DFT results

compound & symmetry & case & theory & remark & result \\
\hline
free-standing Hf$_{0.5}$Zr$_{0.5}$O$_2$ slab (parent phase: non-polar orthorhombic Pbcn, orientation: (100), cation layers: 6) & - & indexed on a 4.9 × 5.7 × 5.2 Å cell, Hf and Zr in alternate planes, at +3% biaxial strain, bare & r2SCAN+rVV10 & not checked against measurements & CN_eff (cation layer 1 from the surface, two-face average) 4.5; CN_eff (cation layer 2 from the surface, two-face average) 5.9; CN_eff (cation layer 3 from the surface, two-face average) 5.9 \\
adsorbate-free (0001) surface of the α polymorph of Al$_2$O$_3$ & - & band of the rock of CH3 bonded to Si (mixed with the antisymmetric Si-C stretch of CH3 bonded to Si; the 3rd highest in wavenumber of 3 such; 2 modes per cell) at the reacting site after the step SiMe3(NMe2) → SiMe3* + NMe2*, 1.4 nm² cell & DFT-PBEsol & not checked against measurements; the product may have lower forms & integrated IR absorption intensity per cell, polarised along the surface normal 2.6 km/mol \\
β-ZrF4(100) & - & ligand transfer F* + SiCl2(CH3)2 → Cl* + SiFCl(CH3)2, which hands Cl to a top Zr atom (originally bonded to 6 F), 1.54 nm² cell & ωB97M-V//r2SCAN+rVV10 & not checked against measurements & adsorption energy E$_{ads}$ prior to reaction, with negative values for exothermic adsorption -0.91 eV; ΔE (separated reactants → separated products) -0.18 eV; E(adsorbed products) − E(separated reactants) -0.91 eV; desorption energy (E$_{des}$) of the gas-phase product 0.73 eV \\
the gas-phase reaction Co(Me-amd)2 → CoH(Me-amd) + CH3NC(CH3)NCH2 & - & Me-amd: N,N'-dimethylacetamidinate & rev-vdW-DF2//ωB97M-V & the same calculation in ωB97M-V missed its lab check on main-group barriers; the saddle lies below the separated products; a ground state's spin is unsure; a bond opens before this saddle, over an unknown barrier & enthalpy of activation at 298 K for a single step 134.4 kJ/mol \\
gaseous trimethoxy(propyl)silane (Si(nPr)(OMe)3) & - & Si atom (bonded to 3 O and C), isolated molecule & r2SCAN+rVV10 & - & smallest bonded Si–O distance 1.63 Å; d$_{max}$(Si–O) 1.64 Å; Si–C bond length 1.85 Å \\
trigonal Al$_3$Pt$_2$ & P$\bar{3}$m1, No. 164 & platinum self-interstitial (Pt$_{i}$) & DFT-r2SCAN & - & relaxation volume in a 180-site supercell 5.7 Å^3; distance from the point-defect atom to the closest aluminum atom 2.66 Å; QTAIM charge of the Pt defect atom -1.65 e \\
(101) surface of α-cristobalite SiO$_2$ with a single-silanol density of 4.9 nm⁻² & - & etch step (*O)3Si(NH2) + HCl(g) → (*O)2SiCl(NH2) + *OH (HCl breaking the Si-O back bond), 1.63 nm² cell & transition-state theory on rev-vdW-DF2//r2SCAN+rVV10 & r2SCAN+rVV10 missed its lab check on barriers & log base 10 of the number of barrier crossings per second per open site from the gas at 25 °C and 1 Torr -18.4; log base 10 of the number of barrier crossings per second per open site from the gas at 250 °C and 1 Torr -9.7; log base 10 of the number of barrier crossings per second per open site from the gas at 600 °C and 1 Torr -4.9; base-10 logarithm of the first-order rate constant in s⁻¹ for reaction of the adsorbed reactant at 25 °C -14.3; base-10 logarithm of the first-order rate constant in s⁻¹ for reaction of the adsorbed reactant at 250 °C -3.3; base-10 logarithm of the first-order rate constant in s⁻¹ for reaction of the adsorbed reactant at 600 °C 2.5 \\
orthorhombic Bi$_3$Rh & Pnma, No. 62 & r2SCAN structure, axes b < a < c & DFT-HSE06 & without dispersion, so weakly bound layers or chains may lie too far apart & a-axis ρ₀λ figure of merit in the constant-mean-free-path approximation 30.5 ×10⁻¹⁶ Ω m²; ρ₀λ product along b (constant mean free path approximation) 15.6 ×10⁻¹⁶ Ω m²; (ρ₀λ)_c, constant mean free path 28.7 ×10⁻¹⁶ Ω m²; ρλ product (constant mean free path, from the direction-averaged conductivity) 22.8 ×10⁻¹⁶ Ω m² \\
reaction Si2H6* → 2 SiH3* on Si-terminated C54-TiSi2(111) precovered with 3.7 N(CH3)2 per nm² & - & 1.36 nm² cell & optB88-vdW//rev-vdW-DF2 & the same calculation in rev-vdW-DF2 missed its lab check on clean surfaces' barriers; an adsorbed state may be short-lived; it may split as it lands; the layer rearranges into a higher form than its reference, and a lower one may exist & transition-state energy relative to the adsorbed reactant 0.91 eV \\
a single Ni adatom on monolayer WSe2 & - & - & HSE06//r2SCAN+rVV10 & the same calculation in r2SCAN+rVV10 missed its lab check on barriers & minimum activation energy for surface diffusion by hopping 0.966 eV \\
Ru(0001), with a quarter layer of O in hcp hollows (2×2) & - & Cl atom (bonded to Si) of intact adsorbed SiCl2, coverage 0.99 per nm² & PBEsol ΔSCF on r2SCAN+rVV10 geometries & not checked against measurements; a bond of the surface opens & Cl 2p3/2 CLS vs. Si-bonded Cl in gas-phase SiCl$_2$ (WF of the adsorbate-free surface added) -1.89 eV \\
Ga$_2$O$_3$ in the amorphous phase & - & H atom (neighbours Ga at 1.56 Å (which has 3 O), Ga at 1.97 Å (4 O); nearest O at 2.19 and 2.55 Å) at an O vacancy holding two H (charge 0; as two H on metals; the missing O was bonded to 4 Ga; nearest metals Ga at 1.8 Å, Ga at 2.1 Å, Ga at 2.2 Å, Ga at 2.3 Å and Ga at 3.2 Å) & HSE06 on r2SCAN geometries & such values missed their lab check, which had only other elements; a learned potential made the glass & ²H quadrupole coupling C_Q (eQV_zz/h) 0.083 MHz; electric-field-gradient (EFG) asymmetry η 0.32 \\